Q: What does r²SCAN give for PdGeF6 (No. 148)?
A: The density is 4.87 g/cm³, the energy above competing phases is -89 meV/atom and the cohesive energy is 3.85 eV/atom.

Task: estimate the r²SCAN result for Mn4FeCo7Si4 (No. 25).
Answer: net magnetic moment 1.19 μB/atom

Q: What does HSE give for CsAuTe (No. 194)?
A: The computed band gap is 0.08 eV.

Q: What does r²SCAN give for ScIr2B2 (No. 70) (non-spin-polarized)?
A: The bulk modulus is 211 GPa.